formula  space group  theory  remark  energy of formation [eV/atom]  experiment
In2Ga6AsPBi6  Imm2, no. 44  GGA-PBEsol  -  0.0  -
LaRhSiN  P4/nmm, no. 129  r²SCAN  -  -1.4  -
PdHg  P213, no. 198  BLYP  doubtful: it includes the strain energy of another functional's geometry  -0.1  PdHg (P4/mmm): formation enthalpy = -11.3 kcal/mol, or -0.245 eV/atom
Sr3Pb2Nb4O15  P3m1  GGA-PBEsol  -  -2.7  -
SnGeCSi5  P222  r²SCAN  -  0.3  -
Y3UBi4  Pm-3m, no. 221  PET-OMat-S (machine-learned potential)  -  -0.6  -
Ta2VSi2  P4/mbm, no. 127  HSE  doubtful: it includes the strain energy of another functional's geometry  -0.7  -
Mg4Ag5AuInHg  P2/m  r²SCAN+SOC  doubtful: it includes the strain energy of another functional's geometry  -0.2  -
AgIn2AsSe2  I-4m2, no. 119  WC  doubtful: it includes the strain energy of another functional's geometry  -0.3  -
Ti5MoC6  C2/m, no. 12  r²SCAN  -  -0.9  -
PdAu2Cu2Zn2  C2/m, no. 12  HSE  doubtful: it includes the strain energy of another functional's geometry  -0.3  -
CaIrAlGa5  P4mm  r²SCAN  -  -0.4  -
Au3In3BiSb2  P3m1  HSE  doubtful: it includes the strain energy of another functional's geometry  -0.1  -
Fr3Cu3Sb2  R-3m, no. 166  N12  -  -0.1  -
Mn2FeGa  F-43m  r²SCAN  doubtful: it includes the strain energy of another functional's geometry  0.1  -
In2GaP2As  I-4m2, no. 119  MACE-MPA-0 (machine-learned potential)  -  -0.3  -